| crystal | case | functional | remark | onset energy of the oxygen K-edge NEXAFS spectrum at the 0.25 Mb level [eV] | E_centroid (O K-edge XAS, 528–548 eV) [eV] | energy position of peak 1 of 3 in the O K-edge X-ray absorption near-edge structure [eV] | O K-edge absorption peak energy (2nd of 3 peaks) [eV] | O K-edge absorption peak energy (3rd of 3 peaks) [eV] |
|---|---|---|---|---|---|---|---|---|
| a-InZnO (In:Zn = 1:2) | O atom (neighbours Zn at 1.94 Å (which has 5 O), In at 2.10 Å (6 O), In at 2.14 Å (6 O), In at 2.28 Å (5 O)), defect-free, quenched sample 5, 1 eV broadening, energy scale calibrated to ZnO's measured peak | r²SCAN with a full core hole | such values missed their lab check; a learned potential made the glass | 531.81 | 538.52 | 533.7 | 537.9 | 540.4 |